DFT results

formula  case  theory  remark  ¹⁷O quadrupolar coupling constant C_Q [MHz]
amorphous In-Ga-O with In:Ga = 3:1  O atom (bonded to 3 In at 2.05 to 2.13 Å), quenched, defect-free, sample ID 2  HSE06 on r2SCAN geometries  such values missed their lab check; a learned potential made the glass  2.47
a-InGaZnO4  O atom (bonded to 1 In, 1 Ga and 1 Zn; 2.92 Å from the defect) at an O vacancy (charge 0; the missing O was bonded to 1 In and 3 Zn; nearest metals In at 1.5 Å, Zn at 2.0 Å, Zn at 2.1 Å, Zn at 2.2 Å and Ga at 3.9 Å)  HSE06 on r2SCAN geometries  such values missed their lab check; a learned potential made the glass  6.01